Compound, Symmetry, Theory, Result
Mg3B2CrO8, Pc, PBE+U, magnetic moment per atom 0.14 Bohr magnetons per atom
Ta5Hf3C8 (tantalum hafnium carbide), #166, DFT (r2SCAN), volume per atom 11.6 A^3/atom